InGaZnO4 (amorphous, low density, 5.24 g/cm³), Zn atom (bonded to 3 O; 3.35 Å from the defect) at an O vacancy holding one H (charge -1; as H on metal; the missing O was bonded to 1 In, 1 Ga and 1 Zn; nearest metals Zn at 1.5 Å, Ga at 1.9 Å, In at 2.2 Å, Zn at 2.7 Å and In at 3.1 Å) by r²SCAN (remark: such values missed their lab check; a learned potential made the glass; metals trap two of the electrons, and in HSE06 such forms are almost never as stable as charge +1) -> quadrupole coupling C_Q of ⁶⁷Zn 46.3 MHz, field-gradient asymmetry η 0.83